Calculated properties

Si0.5Ge0.5(100)-(2×1), with one H on each dimer atom, etch step (*Ge)(*Si)(*SiH)GeH + H(g) → (*Si)(*SiH)GeH2 + *Ge• (H• breaking the Ge-Ge back bond), at a site with one Ge that starts bonded to H at 1.54, Si at 2.40, Si at 2.46 and Ge at 2.44 Å, whose 2.44 Å bond breaks, 1.22 nm² cell by r²SCAN+rVV10 (remark: not checked against measurements; one random arrangement of the alloy) → reaction energy from separated reactants to product -0.96 eV
hydroxyl-covered β-Ga2O3(010) surface bearing 5.8 terminal and 5.8 bridging OH groups nm⁻², reaction O-H* + In(NMe2)3 → O-In(NMe2)2* + HNMe2 (first ligand exchange), in-plane supercell area 1.37 nm² by ωB97M-V//r²SCAN+rVV10 (remark: r2SCAN+rVV10 missed its lab check on barriers; a barrierless path may exist; a more strongly bound state lies off this path; the path ends above the lowest product, and the step's own rise may be far lower) → Ea,overall incl. desorption (largest energy increase from any state to a later one) 0.44 eV
monoclinic HfO2 (P21/c), W on Hf's site next to a vacancy of O, charge -2, spin 1, on the O site with 3 Hf at a mean 2.08 Å, about C1 symmetry, nucleus: Hf with 7 O at 2.04 to 2.25 Å, 3.83 Å from the atom with the most spin by HSE06 (remark: the ground state is unsure) → net unpaired spin inside the atomic Voronoi polyhedron 0.005 electrons, integrated d spin density inside the atomic PAW sphere 0.004 electrons
α-cristobalite SiO2(101) with 4.9 single silanols per nm², band of the bend of CH bonded to two C and Ru (mixed with the Si-O stretch of OH bonded to Ru and Si; the 5th highest in wavenumber of 5 such; 6 modes per cell) at the reacting site before the step O-Ru(C5H5)* + H2O + H2O → O-Ru(OH)* + CpH + H2O (earlier: RuCp2 binds at O-H and loses Cp as CpH), 1.6 nm² cell by r²SCAN+rVV10 (remark: such values missed their lab check in r2SCAN+rVV10) → harmonic vibrational frequency of the band's lowest mode 818 cm-1, ω_harm (highest mode of the band) 903 cm-1
Ni substituted for one Ta atom 0.6 Å beneath the N-terminated (10-11) surface of ε-TaN by RPBE on rescaled rev-vdW-DF2 geometries (remark: the same calculation in rev-vdW-DF2 missed its lab check on pure metals) → E_f(Ni_Ta) referenced to solid Ta and FM bulk Ni 1.06 eV, energy of segregation from the corresponding site 3.7 Å deep to this site (negative if favorable) -2.80 eV
hydroxylated m-ZrO2(-111) slab carrying 2.3 terminal OH, 2.3 bridging OH and 2.3 H2O per square nanometre, reaction O-H* + Si2Cl6 → O-Si(SiCl3)Cl2* + HCl (first ligand exchange; SiCl3 = trichlorosilyl), A_cell = 1.33 nm² by HSE06-D3(BJ)//r²SCAN+rVV10 (remark: not checked against measurements; other bonds change too) → energy of the separated products relative to the separated reactants -0.96 eV, net energy change for adsorption plus surface reaction, starting from separated reactants and excluding product desorption -1.52 eV, gaseous product desorption energy 0.55 eV
thermally activated (plasma-free) ALD of WSi2 on tetragonal WSi2(112) with Si termination, half-cycles in the order WCl5, Si2H6, doses: 10 Pa for 2 s then 100 Pa for 10 s, with 5 s purges by a mean-field microkinetic model on RPBE//rev-vdW-DF2 (worse than guessing on published processes) (remark: this model missed its lab check; some by-products' volatility is assumed; saturation is unsure, as dense layers rebuild the surface; no growth of WSi2; that may be false, as this functional puts deposition too far uphill; not yet steady) → net Si GPC at 200 °C -0.030 atoms/nm²
CoCp(CO)2 adsorbed on Si-terminated CoSi2(111) precovered with 2.0 (Cp) per nm², slab cell with a surface area of 1.49 nm² by rev-vdW-DF2 (remark: the search may have missed a lower arrangement of the layer) → net QTAIM charge on the adsorbate -0.40 e, change in work function due to adsorption -0.21 eV, harmonic ν_max of the adsorbate 3160 cm-1
a shorted capacitor of tetragonal (P4mm) BaTiO3 (001) between Pt(001) electrodes, 25 cation planes thick, ending in BaO, fcc Pt strained to fit the film, abrupt single-domain model by r²SCAN+rVV10 (remark: not checked against measurements) → mid-film out-of-plane polarization as a fraction of the bulk value 109 %
thermal ALD of Ir on Ir(211) from Ir(EtCp)(chd), then CH3OH, doses: 10 Pa for 2 s then 100 Pa for 10 s, with 5 s purges, chd: 1,3-cyclohexadiene by a mean-field microkinetic model on RPBE//rev-vdW-DF2 (worse than guessing on published processes) (remark: this model missed its lab check; every site acts as a step edge in the model; the precursor already loosens a ligand as it lands; the model has no sink for the precursor's carbon, so any that stays limits growth; unlimited, CVD-like growth from an endless supply of gas, with solid C favoured; not yet steady) → net Ir GPC at 300 °C 17 atoms/nm², net Ir GPC at 400 °C 0.51 atoms/nm²
amorphous Al2O3 on an amorphous SiO2 substrate, O atom (bonded to 2 Si at 1.55 to 1.68 Å with an angle of 146°; 2.4 Å from the defect's centre; 6.4 Å into the amorphous SiO2 from the other interface) at an O vacancy (charge +2; 5.9 Å into the amorphous SiO2 from the interface) in a stack by r²SCAN ΔSCF on HSE06 geometries (remark: atoms' shifts narrowly missed their lab check; one small model of the interface; a final state kept from drawing electrons into an empty level; includes this model's interface dipole) → oxygen 1s binding energy minus its average over the interior of the amorphous Al2O3 lacking the defect 3.95 eV
a 4-atom Mg cluster on Al(111), lowest form found, unreacted with the surface by r²SCAN+rVV10 (remark: this method missed its lab check; the program warned about an electronic state) → E_detach (one atom to an isolated adatom) 0.45 eV
a-InGaZnO (In:Ga:Zn = 2:1:3), O atom (bonded to 3 In and 1 Ga; 2.88 Å from the defect) at an O vacancy holding two H (charge 0; as two H on metals; the missing O was bonded to 3 In and 1 Zn; nearest metals In at 2.0 Å, In at 2.1 Å, Zn at 2.5 Å, In at 2.6 Å and Zn at 3.2 Å) by r²SCAN (remark: not checked against measurements; a learned potential made the glass; with the core hole its sign may differ) → initial-state O 1s core-level binding energy shift relative to the O average in the defect-free film -0.14 eV, change in the atom's initial-state O 1s binding energy on introducing the defect -0.01 eV
amorphous In-Zn mixed oxide with a molar In-to-Zn ratio of 1:2, O atom (neighbours Zn at 1.91 Å (which has 4 O), Zn at 1.92 Å (4 O), Zn at 1.92 Å (4 O), Zn at 2.10 Å (4 O); 2.66 Å from the defect) at an O vacancy with one H 2.9 Å away (charge -1; as H on metal; the missing O was bonded to 4 Zn; the metals nearest to the vacant site are Zn at 1.5 Å, Zn at 1.6 Å, Zn at 1.8 Å, Zn at 2.3 Å and Zn at 3.2 Å) by r²SCAN (remark: not checked against measurements; a learned potential made the glass; it may ionize in a larger cell; metals trap two of the electrons, and in HSE06 such forms are almost never as stable as charge +1; without the cell's charged background, about 0.2 eV higher per unit of positive charge; with the core hole its sign may differ) → initial-state O 1s core-level binding energy shift relative to the O average in the defect-free film -0.40 eV, change in the atom's initial-state O 1s binding energy on introducing the defect -0.52 eV
aqueous-phase rupture of the Si–O linkage by HF in hafnium silicate modeled as the cluster SiF3-OHf(OH)3, 3 additional explicit water molecules, 1 M etchant, associative mechanism by PBE0-D3(BJ)/SMD//B3LYP-D4 (remark: this method missed its lab check; includes the metal's uptake of water; the metal may hold too few waters; forms with a further bridge, which can be much lower, were left out) → G(reactant complex) − G(separated reactants) at 25 °C -41.0 kJ/mol, activation free energy from the separated reactants to the first transition state (Si–F bond formation) at 25 °C -26.2 kJ/mol, free-energy difference at 25 °C (first intermediate, an adduct, minus separated reactants) -50.0 kJ/mol, G(TS2, 2 H transfers) − G(separated reactants) at 25 °C -12.3 kJ/mol, Gibbs free energy change from the separated reactants to the second intermediate, an adduct, at 25 °C -28.2 kJ/mol, free-energy change at 25 °C on going from the isolated reactants to the third transition state (formation of the Si-O bond) -11.0 kJ/mol
InAlP2:C (P-4m2, [C] = 6.8×10²⁰ cm⁻³, 6.25% of In sites), chemically ordered alloy, supercell of neutral dopants, lattice constants from undoped r2SCAN, m dopant site, SOC not included by TASK on r²SCAN geometries (remark: not checked against measurements; another form is close in energy, and other methods may prefer it) → computed second-lowest minority-spin in-gap impurity band, mean energy above the VBM 2.44 eV, computed band bottom of the second-lowest minority spin impurity band in the band gap above the valence band maximum 2.18 eV, computed top edge of the second-lowest spin-minority impurity band in the band gap relative to the valence band maximum 2.54 eV, band filling of the second-lowest minority-channel impurity band inside the gap 0.0 %, fraction on C of the second-lowest minority-spin impurity band in the band gap 14 %, projected weight on the carbon dopant's neighbours of the second-lowest minority-spin impurity band in the band gap 26 %
wurtzite GaN (P63mc), Al on Ga's site next to Li on Ga's site, net spin 3 μB at charge +1 and 2 μB at charge 0 by r²SCAN (remark: the same atoms are lower as another defect; the spin is unsure; one charge would lose its carrier to a band; such values missed their lab check) → effective phonon frequency ħΩ for charge state +1 in the +1/0 configuration coordinate diagram 26 meV, ΔE_rel at q = 0, initial geometry q = +1 0.24 eV, Huang–Rhys factor on the q = 0 potential energy surface, starting from the q = +1 structure 4.3, effective phonon frequency ħΩ for charge state 0 in the +1/0 configuration coordinate diagram 38 meV
single Ti atom adsorbed at an A-type, square-microfaceted step of Ag(111) by r²SCAN+rVV10 (remark: the adatom is metastable, as it's lower once it enters or rearranges the surface) → first-neighbour Ag distance at the step foot 2.76 Å, Bader atomic charge at the step foot 1.01 e, absolute value of the Hirshfeld magnetic moment at the step's foot 2.13 μ_B
amorphous In-Ga mixed oxide with a molar In-to-Ga ratio of 1:5, O atom (bonded to 3 Ga; 3.66 Å from the defect) at interstitial H (charge -1; as a hydroxyl; nearest metals Ga at 2.6 Å, In at 2.7 Å, Ga at 2.8 Å, Ga at 3.1 Å and Ga at 3.2 Å) by r²SCAN (remark: such values missed their lab check; a learned potential made the glass; metals trap two of the electrons, and in HSE06 such forms are almost never as stable as charge +1; includes a lasting rearrangement of the glass) → ¹⁷O QCC (C_Q) 5.51 MHz, ηQ 0.17
IGZO (No. 10), vacancy on the In sublattice next to a Ga-on-Zn antisite defect, ordered-cation cell, In site, coordination number 6 (O), d_avg = 2.19 Å, M = 2 μB (q = 0), M = 1 μB (q = -1) by DD-r²SCAN + one-dimensional multiphonon theory with HSE06 coupling (remark: one charge is never the lowest (negative U); the same atoms are lower as another defect; from an extrapolated curve; such values missed their lab check badly, and real capture can be far faster) → electron capture cross section by direct multiphonon emission at 300 K for the defect in charge state 0 1e-18 cm²
the reaction RhCl(PF3)2* → RhCl(PF3)* + PF3* on Rh(111) precovered with 15.9 Zn per nm², 1.57 nm² cell by harmonic transition-state theory on optB88-vdW//rev-vdW-DF2 (remark: the same calculation in rev-vdW-DF2 missed its lab check on clean surfaces' barriers; it may split as it lands; no saddle was found on the path; may be too fast, as any rise to the separated fragments isn't counted) → decadic logarithm of the forward rate coefficient in s⁻¹ at 200 °C 2.1, decadic logarithm of the forward rate coefficient in s⁻¹ at 300 °C 4.5, decadic logarithm of the forward rate coefficient in s⁻¹ at 400 °C 6.1
diffusion of the pair of substitutional Ti and a vacancy on Ni sites along the Σ5 (210)[001] symmetric tilt grain boundary in CsCl-type NiAl by RPBE (remark: not checked against measurements; the defect's lowest form includes an antisite, and might come apart) → E_segr vs the same defect in bulk NiAl (<0 = bound) -1.22 eV
single F-for-O substitution in an amorphous oxide with cation composition In:Ga:Zn = 2:2:1, O site originally coordinated by two Zn at 1.98 and 1.99 Å and two In at 2.13 and 2.33 Å by DD-PBE0 (remark: a learned potential made the glass; not checked against measurements; one site in one model; includes a lasting rearrangement of the glass) → E_CBM - E(+1/−1) 0.15 eV
C solute at the Σ5(210)[001] STGB in bcc W, one solute per 0.90 nm² of boundary area by r²SCAN (remark: this method missed its lab check) → segregation energy at the most stable site, relative to an interstitial site in bulk W (negative = favorable segregation) -2.87 eV
SiH3(NiPr2) adsorbed on hydroxylated bixbyite In2O3(111), with 3.4 bridging OH per nm², coverage 0.56 per nm², intact by RPBE-D3//r²SCAN+rVV10 (remark: not checked against measurements; at best metastable, as a reacted form is lower in r2SCAN+rVV10; a bond of the surface opens) → adsorption energy (negative if bound) -0.67 eV
Si(001)/SiO2 interface, Si dangling bond (backed by three Si, a centre of the Pb family) near the interface, 0.9 Å into the Si from interface 1, total charge 0, reaction: Si-Cl + H2O → Si-OH + HCl by RPBE (remark: one path at one site in one model; the products have a lower arrangement; not checked against measurements) → FS energy vs. lone neutral passivated center and H2O(g) 2.06 eV
beta-Si3N4 (P63/m), Al on Si's site next to Si on N's site, on the N site with 3 Si neighbours at a mean 1.74 Å, net spin 1 μB at charge -1 and 0 μB at charge -2 by DD-r²SCAN (remark: one charge is never the lowest (negative U); the pair isn't bound at some charges; such barriers missed their lab check, and real ones can be far lower) → classical electron capture barrier at charge -1 from the configuration coordinate diagram 1.35 eV, Marcus barrier height for electron trapping at the defect with charge -1 0.82 eV, nonradiative hole capture barrier in the Marcus approximation, charge state -2 before capture 2.28 eV
formation of [VO(C6H5O7)(OH)(H2O)]⁻ and H2O from [VO2(OH)2]⁻ and C6H8O7 in aqueous media, ligand, in any protonation state: citrate by ωB97M-V/SMD//B3LYP-D4 with no outer waters (remark: not checked against measurements, and ωB97M-V/SMD's mean absolute error on binding constants is 9.3 log units) → logarithm of the equilibrium constant (log_10 K) at 25 °C 2.7, standard reaction Gibbs energy at 25 °C -15.7 kJ/mol
reactant complex of the gas-phase protolysis Mo((CH3)3CN)2(N(CH3)2)2 + CH3CH(CH3)OH → Mo(CH3CH(CH3)O)((CH3)3CN)2(N(CH3)2) + HN(CH3)2, singlet spin state by PW6B95-D3(BJ)//ωB97X-D3(BJ) (remark: not checked against measurements) → H_rel (298 K, separated reactants as zero) -30.6 kJ/mol
gallium arsenide (No. 216), Fe on Ga's site at the As core of the Lomer edge dislocation, Burgers vector 1/2⟨110⟩, line along ⟨110⟩, glide plane (001), core structure: 5/7 ring, one defect per 16.0 Å of line by r²SCAN (remark: the crystal between the cell's cores is strongly sheared) → nearest-neighbour distance of Fe in the bulk, charge state -1 2.42 Å, Löwdin atomic charge on Fe in the bulk (q = -1) 0.96 e, Hirshfeld-projected atomic moment of iron in the bulk for defect charge -1 3.33 μ_B
F-covered AlN(0001) (3 F per 4 topmost Al), C atom (bonded to H, N and C; C-N 1.35 Å, C-C 1.37 Å) of intact adsorbed pyridine, surface concentration Γ = 1.00 nm⁻² by r²SCAN+rVV10 (remark: the slab has an unscreened polarization field; a bond of the surface opens) → C–H bond length 1.09 Å, height above the topmost non-hydrogen atom of the adsorbate-free surface 0.7 Å
gaseous Co(CO)(NO)(CNMe), name: carbonyl(methyl isocyanide)(nitrosyl)cobalt by binary-encounter-Bethe (BEB) theory on Hartree-Fock orbitals with an ωB97M-V threshold (remark: not checked against measurements; its ionization threshold is unsure; spin-contaminated) → total electron-impact ionization cross section at the peak 14.0 Å², electron energy at the ionization cross section maximum 96 eV